DFT results

With r2SCAN+rVV10, we obtain for H2 adsorbed on methylated amorphous SiO2 (a model of SiOCH), with 2.8 Si-CH3 and 1.4 OH per nm², carrying the product of O-H* + CoCp2 → O-Co(C5H5)* + CpH (simulation cell cross-section 1.45 nm²) (remark: one patch of a glass that a learned potential made; the precursor's own reaction is doubtful; the slab may have a lower form) a change in the cell's dipole moment on adsorption (positive if its positive end points outward) of -0.01 e Å, an adsorption-energy ZPE correction of 0.17 eV and an entropy change on adsorption (harmonic approximation, 250 °C, 1 bar) of -130 J/(mol K).